{"formula": "Al2 Ca1 Ni1", "sg": "Cmcm, No. 63", "case": "wavelength: 633, thickness: 10", "xc": "PBEsol, from the optical spectrum", "free-carrier plasma energy [eV]": 4.62}
{"formula": "CsWAsO6", "sg": "P4122", "xc": "r2SCAN", "volume per atom [Å³ per atom]": 13.6}
{"formula": "PbPtTe", "sg": "P213", "xc": "r2SCAN", "volume per atom [Å³ per atom]": 24.7}
{"formula": "KInO2", "sg": "P63/mmc", "xc": "HSE06", "calculated energy gap [eV]": 3.73}
{"formula": "A-type Y2O3", "sg": "P-3m1", "xc": "HSE06, of the electrons alone, at long wavelengths", "optical anisotropy Δn": 0.049, "optical refractive index": 1.976, "experiment": "Y2O3 (Ia-3): refractive index = 1.914 (ceramic, at 587.6 nm)"}
{"formula": "Cu1 Ir1 Zr4", "sg": "I422, No. 97", "xc": "anisotropic Eliashberg theory in PBEsol", "superconducting critical temperature T_c (anisotropic Migdal–Eliashberg) [K]": 6.0}
{"formula": "Hg1 O2 Pt1", "sg": "R-3m, No. 166", "xc": "optB86b-vdW", "net spin moment [μB/atom]": 0.00}
{"formula": "F6 Na2 Pb1 Sn1", "sg": "R3, No. 146", "xc": "r2SCAN", "calculated minimum direct energy gap [eV]": 4.17}
{"formula": "Ba1 P2 Pt1", "sg": "Cmcm, No. 63", "xc": "r2SCAN+rVV10", "net spin moment [μB/atom]": 0.00}
{"formula": "Nb1 Nd1 O6 Ti1", "sg": "Pna2_1, No. 33", "xc": "HSE06", "remark": "4f levels left out", "calculated minimum direct energy gap [eV]": 4.57}
{"formula": "Ga2 Li1 Pd2", "sg": "P-3m1, No. 164", "xc": "PBE", "net spin moment [μB/atom]": 0.00}
{"formula": "Mg2 Pd2 Sr1", "sg": "I4/mmm, No. 139", "xc": "PBEsol", "electrical resistivity of a square nanowire 8 nm wide at 300 K [uOhm cm]": 17.2}